[one-shot HSE06 on r2SCAN+rVV10 orbitals and geometries] isolated slab with 8 metal-atom layers built from bulk ferroelectric Pca21 HfO2 in the (111) orientation, polar axis c, bare (remark: this method missed its lab check; the k-mesh can miss a band edge): ionization energy from the bulk VBM at the positive polar surface = 6.33 eV, depth of the bulk valence band maximum below the vacuum level of the negative polar face = 10.00 eV
[PBEsol ΔSCF on r2SCAN+rVV10 geometries] Mo(110), with half a layer of O in threefold hollows (2×1), C atom (in CH3; bonded to 3 H, and to 3 Mo of the surface) of reacted InMe3 (split into CH3In (on Mo) and 2 × CH3 (on Mo)), coverage 0.89 per nm² (remark: not checked against measurements; other products may be lower): work-function-corrected C 1s BE shift (adsorbate-free surface Φ added) relative to C coordinated to 3 H and one In in trimethylindium (TMI) vapor = -0.23 eV
[DD-r2SCAN] cubic BAs (F-43m), vacancy of As next to a vacancy of B, in its lowest form at each charge (remark: not checked against measurements): Ω_rel at q = 0 = -3.8 Å^3, rate of change of formation energy with (001) in-plane biaxial tensile strain at charge 0 = 53 meV/%, rate of change of the formation energy with uniaxial-stress tensile strain along [110], q = 0, lowest value over orientations = 1 meV/%, strain sensitivity of the defect formation energy under [110] uniaxial tensile stress, signed maximum over orientations (q = 0) = 51 meV/%
[DFT-r2SCAN] interstitial C at the asymmetric 52.2° grain boundary (3 -4 0)/(2 -11 10) (Σ75) in fcc Ir, site ranked 3 of 160 from the most stable by a learned potential, 0.9 solute atoms per nm² (remark: not checked against measurements): impurity segregation energy from the most stable site in the iridium bulk (negative if the impurity is bound) = -1.72 eV
[LAK on r2SCAN geometries] a-In–Ga–Zn–O with cation ratio In:Ga:Zn = 4:2:3, Zn atom (bonded to 5 O at 1.90 to 2.37 Å), defect-free, quenched sample 6 (remark: such values missed their lab check; a learned potential made the glass): ⁶⁷Zn quadrupole coupling C_Q (eQV_zz/h) = -25.9 MHz
[RPBE at r2SCAN's lattice] Si, N interstitial (N_i), charge +1, C2v symmetry, local vibrational mode: the 2nd highest of 2: harmonic vibrational frequency (64-site supercell, single k-point) = 808 cm⁻¹
[r2SCAN+rVV10] tetragonal P42/nmc HfO2 with Gd and Ta substituting 3.12% and 3.12% of the cations, respectively, stress-free, one quasi-random Hf30GdTaO64 cell (remark: this method missed its lab check; the cell is held, and may deform if free; linear only in small fields; the atoms moved further after the cell was relaxed, which leaves some stress): direction-averaged clamped-strain static permittivity = 58.5, lowest principal static dielectric constant at constant strain = 18.3, intermediate principal value of the clamped static dielectric tensor = 75.6, largest eigenvalue of the static dielectric tensor at fixed strain = 81.7
[DFT-r2SCAN] non-crystalline In-Ga oxide of metal composition In:Ga = 1:1, Ga atom (bonded to 4 O; 3.08 Å from the defect) at an O vacancy (charge 0; the missing O was bonded to 1 In and 2 Ga; nearest metals Ga at 1.6 Å, In at 2.2 Å, Ga at 3.1 Å, Ga at 3.7 Å and In at 3.8 Å) (remark: such values missed their lab check; a learned potential made the glass): ⁷¹Ga NMR quadrupolar coupling parameter C_Q = 27.4 MHz, quadrupole asymmetry parameter η = 0.30
[HSE06 on r2SCAN geometries] a-In–Ga–Zn–O with cation ratio In:Ga:Zn = 1:4:1, O atom (neighbours Ga at 1.87 Å (which has 5 O), Ga at 1.93 Å (4 O), In at 2.15 Å (6 O); 2.85 Å from the defect) at an O vacancy (charge +1; the missing O was bonded to 1 In, 2 Ga and 1 Zn; nearest metals Ga at 1.8 Å, In at 2.3 Å, Zn at 2.7 Å, Ga at 2.8 Å and Zn at 3.2 Å) (remark: not checked against measurements; a learned potential made the glass; this form is never the stable one in HSE06): A_iso(¹⁷O) = -76.4 MHz, smallest-magnitude principal value of the ¹⁷O hyperfine tensor = -67.3 MHz, principal ¹⁷O HFCC (middle in magnitude) = -68.3 MHz, largest-magnitude principal component of the oxygen-17 hyperfine interaction = -93.7 MHz
[DFT-HSE06] F dopant at the O site of amorphous In-Zn-O with cation ratio In:Zn = 1:1, at an O site originally bonded to Zn at 1.93 Å, Zn at 1.95 Å, In at 2.05 Å, Zn at 2.18 Å, Fermi level at the conduction band minimum, against ½F2 and ½O2 (remark: a learned potential made the glass; not checked against measurements; one site in one model): energy required to form the defect in charge state +1 = -1.25 eV
[r2SCAN+rVV10] free-standing (100) slab of monoclinic (P21/c) ZrO2 with 6 cation layers, bare (remark: not checked against measurements): interlayer spacing between cation layers 1 and 2 (numbered from the surface, averaged over both faces) = 2.215 Å, interlayer spacing between cation layers 2 and 3 (numbered from the surface, averaged over both faces) = 2.810 Å, interlayer spacing between cation layers 3 and 4 (numbered from the surface, averaged over both faces) = 2.257 Å
[ωB97M-V//ωB97X-D3(BJ)] breakup of the free diatomic anion AgO⁻ into Ag⁻ and a neutral oxygen atom (remark: not checked against measurements; unsure, as CCSD(T) disagrees; may be wrong, to judge by measurements): energy change on dissociation at 0 K = 2.18 eV
[DFT-r2SCAN] Pt2CdZn (P4/mmm) (remark: not checked against measurements): Zn s contribution to the projected density of states at the Fermi level = 6 %, Zn p contribution to the projected density of states at the Fermi level = 6 %, percentage Zn d character of the projected density of states at the Fermi level = 1 %
[HSE06 on r2SCAN geometries] amorphous Ga2O3, Ga atom (bonded to 4 O; to 5 O without the defect; 2.23 Å from the defect) at an O vacancy (charge 0; the missing O was bonded to 3 Ga; nearest metals Ga at 1.5 Å, Ga at 1.7 Å, Ga at 2.2 Å, Ga at 3.3 Å and Ga at 3.5 Å) (remark: such values missed their lab check; a learned potential made the glass): ⁷¹Ga NMR quadrupolar coupling parameter C_Q = -22.8 MHz
[r2SCAN ΔSCF] non-crystalline In-Zn oxide of metal composition In:Zn = 1:3, In atom (with a share of the trapped electrons; neighbours O at 2.12, 2.14, 2.23 and 2.27 Å; nearest metal Zn at 2.65 Å; 2.04 Å from the defect) at an O vacancy holding one H (charge -1; as H on metal; the missing O was bonded to 1 In and 3 Zn; nearest metals Zn at 1.5 Å, Zn at 1.8 Å, In at 2.0 Å, Zn at 2.5 Å and Zn at 3.1 Å) (remark: not checked against measurements; a learned potential made the glass; it may ionize in a larger cell; metals trap two of the electrons, and in HSE06 such forms are almost never as stable as charge +1; without the cell's charged background, about 0.2 eV higher per unit of positive charge): In 3d core-level binding energy shift relative to the In average in the defect-free film = -0.10 eV
[r2SCAN + SOC + Boltzmann transport with a constant mean free path] LaGa2 (P6/mmm), r2SCAN structure (remark: the same calculation in r2SCAN missed its lab check; the lattice has imaginary phonons at 295 K in one or more functionals): 295 K Hall concentration (unsigned, from the mean Hall coefficient) = 16.5 ×10²² cm⁻³, Hall mobility at 295 K divided by the mean free path in nm = 0.203 cm²/Vs